Simulation summary

formula; case; functional; remark; ω_harm (intensity-weighted mean) [cm^-1]; vibrational wavenumber in the harmonic approximation with hydrogen exchanged for deuterium [cm^-1]
α-cristobalite SiO2(101) with 4.9 single silanols per nm²; "band of the rock of CH3 bonded to Si (the highest in wavenumber of 3 such; 3 modes per cell) at the reacting site before the step O-SiMe3* + SiCl4 → O-SiCl3* + SiMe3Cl (earlier: SiMe3(NMe2) binds at O-H and loses NMe2 as HNMe2), 1.6 nm² cell"; r2SCAN+rVV10; such values missed their lab check in r2SCAN+rVV10; 856; 753